Calculated properties

- TiSn2TaS8 (space group P2/m): rev-vdW-DF2 (remark: doubtful: it includes the strain energy of another functional's geometry) energy of formation -0.88 eV per atom
- monoclinic Ta₃NbNi₂Si₄ (space group Cm, no. 8): DFT-PBEsol longitudinal speed of sound in a polycrystal 6.296 km/s, transverse speed of sound in a polycrystal 3.647 km/s, elastic Debye temperature 501.6 K
- monoclinic NbV₂Ga₂ (space group C2/m, no. 12): DFT-PBEsol lowest optical phonon at the zone centre (negative if imaginary) 157.9 cm⁻¹
- orthorhombic Cs₂Rh₂NiS₄ (space group Fmmm, no. 69): MACE-MPA-0 (machine-learned potential) (remark: doubtful: it relaxed to a cell whose proportions differ from the given one's by over 8%) energy of formation -0.71 eV per atom
- Hf3ZrC4 (space group P4/mmm): hybrid DFT (HSE06) density of states within about 0.4 eV of the Fermi level 0.100 states/eV per atom
- monoclinic Pd₃Ag₂Sn (space group P2/m, no. 10), (001) surface plane, 13.9 Å film: DFT-PBEsol work function 4.71 eV
- HfTi9Ge6 (space group P312), Al substituting for Ge, 1 in 12: DFT-PBEsol density of states within about 0.4 eV of the Fermi level 0.737 states/eV per atom
- orthorhombic Sn₃ZnO₄ (space group Amm2, no. 38), sheet, 3 layers: HSE06+D3 calculated smallest direct gap 2.087 eV